DFT results

- tetragonal HfTaGe in P4/nmm, tetragonal: HISS D(E) averaged from about 0.4 eV below to about 0.4 eV above E$_F$ 0.289 states/eV per atom
- monoclinic ZrAsSe in C2/m, monoclinic: AM05 D(E) averaged from about 0.4 eV below to about 0.4 eV above E$_F$ 0.212 states/eV per atom
- orthorhombic Co$_3$Cu in Immm, orthorhombic: r2SCAN D(E) averaged from about 0.4 eV below to about 0.4 eV above E$_F$ 0.859 states/eV per atom, spin polarisation in the vicinity of the Fermi level -71.06 %, ω$_{max}$(Γ) of the simulation cell 272.0 1/cm, max. atomic spin moment m$_s$ 1.992 Bohr magnetons
- TiCu2 in Cmcm: LDA D(E) averaged from about 0.4 eV below to about 0.4 eV above E$_F$ 0.563 states/eV per atom
- Ta8NiSi3 in P422: HSE06 D(E) averaged from about 0.4 eV below to about 0.4 eV above E$_F$ 0.485 states/eV per atom, Hill shear modulus 141.7 GPa, VRH Young's modulus 353.3 GPa, C11 398.0 GPa, C12 159.7 GPa, C13 142.4 GPa
- tetragonal Mo$_2$IrRu$_5$Al$_4$ in I4/mmm, tetragonal: HSE06 D(E) averaged from about 0.4 eV below to about 0.4 eV above E$_F$ 0.339 states/eV per atom, mixing energy relative to MoIr$_3$Al$_2$ and MoRu$_3$Al$_2$ in the P4/mmm structure -22.93 meV per atom
- tetragonal ScZrRu$_2$ in I4/mmm, tetragonal: HSE06 D(E) averaged from about 0.4 eV below to about 0.4 eV above E$_F$ 0.360 states/eV per atom
- tetragonal BaAgO$_2$ in P4/mmm, tetragonal: LDA (VWN) D(E) averaged from about 0.4 eV below to about 0.4 eV above E$_F$ 0.263 states/eV per atom
- tetragonal Sc$_2$FeCuCo$_4$C$_2$ in I4/mmm, tetragonal: r2SCAN (remark: doubtful: the cells may be in different spin or electronic states, so their differences needn't come from the stated change) D(E) averaged from about 0.4 eV below to about 0.4 eV above E$_F$ 0.577 states/eV per atom, ω$_{max}$(Γ) of the simulation cell 706.0 1/cm
- SrPtGe3 in Fmm2: SG4 D(E) averaged from about 0.4 eV below to about 0.4 eV above E$_F$ 0.314 states/eV per atom
- orthorhombic LaCo$_2$Si$_2$ in Fmmm, orthorhombic: LDA D(E) averaged from about 0.4 eV below to about 0.4 eV above E$_F$ 0.799 states/eV per atom
- monoclinic Cu$_{10}$SnGe in C2/m, monoclinic: LDA D(E) averaged from about 0.4 eV below to about 0.4 eV above E$_F$ 0.286 states/eV per atom
- Cu4Ni2Sn3Sb3 in R32, +1% biaxial strain in the (11-20) plane: MGGAC D(E) averaged from about 0.4 eV below to about 0.4 eV above E$_F$ 0.384 states/eV per atom
- trigonal Zr$_3$Nb$_2$WN$_6$ in P3m1, trigonal: vdW-DF2 D(E) averaged from about 0.4 eV below to about 0.4 eV above E$_F$ 0.391 states/eV per atom
- monoclinic FrRbSe$_3$S in Cm, monoclinic: PBEsol D(E) averaged from about 0.4 eV below to about 0.4 eV above E$_F$ 0.453 states/eV per atom, ω$_{max}$(Γ) of the simulation cell 376.2 1/cm
- tetragonal Hf$_2$Pb in I4/mcm, tetragonal: PBEsol D(E) averaged from about 0.4 eV below to about 0.4 eV above E$_F$ 0.464 states/eV per atom
- ZrSn3Se8 in P2/m: rev-vdW-DF2 D(E) averaged from about 0.4 eV below to about 0.4 eV above E$_F$ 0.348 states/eV per atom
- monoclinic V$_2$Pd in C2/m, monoclinic: r2SCAN D(E) averaged from about 0.4 eV below to about 0.4 eV above E$_F$ 0.997 states/eV per atom
- tetragonal Ta$_2$Mo in P4/mmm, tetragonal: PBEsol D(E) averaged from about 0.4 eV below to about 0.4 eV above E$_F$ 0.928 states/eV per atom
- rhombohedral Ni$_5$AuSn$_6$ in R-3, rhombohedral, P = 8 GPa: PBEsol D(E) averaged from about 0.4 eV below to about 0.4 eV above E$_F$ 0.442 states/eV per atom
- cubic Pd$_2$AlSn$_3$ in Pn-3m, cubic: MS2 (remark: doubtful) D(E) averaged from about 0.4 eV below to about 0.4 eV above E$_F$ 0.383 states/eV per atom
- hexagonal Ta$_2$NiAl$_3$ in P6$_3$/mmc, hexagonal: PBEsol D(E) averaged from about 0.4 eV below to about 0.4 eV above E$_F$ 0.448 states/eV per atom, Hill shear modulus 125.3 GPa, VRH Young's modulus 305.1 GPa, C11 340.4 GPa, C12 81.15 GPa, C13 104.0 GPa
- Au6In in C2/m: optB86b-vdW D(E) averaged from about 0.4 eV below to about 0.4 eV above E$_F$ 0.295 states/eV per atom
- tetragonal CoNi$_2$MgC in P4/mmm, tetragonal: PBEsol D(E) averaged from about 0.4 eV below to about 0.4 eV above E$_F$ 0.645 states/eV per atom, ω$_{max}$(Γ) of the simulation cell 814.4 1/cm, mixing energy relative to Co$_3$MgC and Ni$_3$MgC in the Pm-3m structure -9.152 meV per atom
- monoclinic Y$_3$Zn$_2$Ga in C2/m, monoclinic: PBEsol D(E) averaged from about 0.4 eV below to about 0.4 eV above E$_F$ 0.792 states/eV per atom
- orthorhombic Pb$_3$CdSn$_2$Se$_6$ in Amm2, orthorhombic: vdW-DF3-opt1 D(E) averaged from about 0.4 eV below to about 0.4 eV above E$_F$ 0.078 states/eV per atom
- trigonal Zr$_5$VC$_6$ in P-3m1, trigonal: LDA D(E) averaged from about 0.4 eV below to about 0.4 eV above E$_F$ 0.283 states/eV per atom
- tetragonal Ta$_8$Co$_3$Si in P422, tetragonal: HSE06 D(E) averaged from about 0.4 eV below to about 0.4 eV above E$_F$ 0.643 states/eV per atom, Hill shear modulus 93.05 GPa, VRH Young's modulus 246.9 GPa, ω$_{max}$(Γ) of the simulation cell 408.0 1/cm, mixing energy relative to Ta$_2$Si and Ta$_2$Co in the I4/mcm structure -2.645 meV per atom, polycrystalline Poisson's ratio ν (Hill average) 0.327
- monoclinic Cu$_4$AlGaS$_6$ in Cm, monoclinic: MS0 D(E) averaged from about 0.4 eV below to about 0.4 eV above E$_F$ 0.518 states/eV per atom
- tetragonal LaAu$_4$ in I4/mmm, tetragonal: r2SCAN D(E) averaged from about 0.4 eV below to about 0.4 eV above E$_F$ 0.341 states/eV per atom
- ZrScV10 in C2/m: r2SCAN+SOC D(E) averaged from about 0.4 eV below to about 0.4 eV above E$_F$ 1.497 states/eV per atom
- monoclinic CuTi$_2$Sb$_2$P in Cm, monoclinic: r2SCAN D(E) averaged from about 0.4 eV below to about 0.4 eV above E$_F$ 0.604 states/eV per atom, ω$_{max}$(Γ) of the simulation cell 284.4 1/cm, mixing energy relative to CuTi$_2$Sb$_3$ and CuTi$_2$P$_3$ in the P-4m2 structure 88.37 meV per atom